LaLu5ScAlO12 [Cm, no. 8]
functional: r2SCAN
remark: doubtful: the cell and its end members may not have kept one structure
E_mix (ref. LaLu5Al2O12 and LaLu5Sc2O12, both Cm): 26.86 meV per atom